First-principles data

1. VRh2Zn (I4/mmm): r2SCAN meta-GGA formation enthalpy -0.51 eV atom⁻¹
2. Re2Rh2IrAl4 (I4/mmm), non-spin-polarized: r2SCAN meta-GGA formation enthalpy -0.85 eV atom⁻¹
3. YPt2Sn2 (P21/m): r2SCAN meta-GGA formation enthalpy -0.87 eV atom⁻¹
4. CsNbI6 (C2/c): r2SCAN+rVV10 formation enthalpy -0.87 eV atom⁻¹
5. LiAuS (Fddd): r2SCAN meta-GGA formation enthalpy -0.83 eV atom⁻¹
6. cubic perovskite CsMgH3: r2SCAN meta-GGA formation enthalpy -0.28 eV atom⁻¹
7. Ti3Nb3Sn2 (C2221): DFT (PBE) formation enthalpy -0.24 eV atom⁻¹
8. Fe2O3 (P-1): r2SCAN+U formation enthalpy -1.63 eV atom⁻¹ [observed: Fe2O3 (α, R-3c): formation enthalpy = -824.2 kJ/mol (298 K)]
9. Mg3Bi7 (R-3m): r2SCAN+rVV10 formation enthalpy -0.10 eV atom⁻¹
10. NaAuO2 (C2/m): HSE06 hybrid DFT formation enthalpy -0.72 eV atom⁻¹
11. Tl2CaTa2O7 (C2/m): r2SCAN+rVV10 formation enthalpy -2.66 eV atom⁻¹
12. DyBi2O4I (P4/mmm): DFT (PBE) formation enthalpy -1.91 eV atom⁻¹
13. K3NbTe2S2 (Fmm2): r2SCAN+rVV10 formation enthalpy -1.19 eV atom⁻¹
14. LaNi8BeSi4 (I4/mcm): r2SCAN meta-GGA formation enthalpy -0.62 eV atom⁻¹
15. Ta5W2Os2Cu (R-3m): DFT (PBE) formation enthalpy -0.20 eV atom⁻¹
16. CuGaSnSe4 (I-4): r2SCAN+rVV10 formation enthalpy -0.50 eV atom⁻¹
17. K2WO4 (P-3m1): r2SCAN meta-GGA formation enthalpy -2.34 eV atom⁻¹ [observed: K2WO4 (monoclinic, C2/m): formation enthalpy = -1580 kJ/mol]
18. LiB (P-42m): r2SCAN meta-GGA formation enthalpy 0.11 eV atom⁻¹
19. AgRuF8 (P-1): DFT (PBE) formation enthalpy -1.40 eV atom⁻¹
20. Cs2AgCoBr6 (Fm-3m): r2SCAN+rVV10 formation enthalpy -1.15 eV atom⁻¹
21. LiBeF3 (I41/a): r2SCAN0 formation enthalpy -3.40 eV atom⁻¹ [observed: LiBeF3 (phase not stated): formation enthalpy = -1632.6 kJ/mol]
22. LiTaN2 (I41/amd): r2SCAN meta-GGA formation enthalpy -1.28 eV atom⁻¹
23. Cs2Co2S2Cl (I4/mmm): r2SCAN+rVV10 formation enthalpy -1.18 eV atom⁻¹
24. La3Lu5O12 (Pm): r2SCAN meta-GGA formation enthalpy -3.77 eV atom⁻¹